Simulation summary

According to HSE06+D3(BJ), an atomically thin sheet of ordered SnS0.25Se1.75 in Cm (1-layer) has a computed energy gap of 1.49 eV.
At the PBEsol level, indium monophosphide(110) (slab thickness = 18.7 Å) shows a surface energy γ of 0.70 J/m2. Experiment gives it a surface energy of 0.86 J/m² (single crystal, (110) face, indentation bend fracture).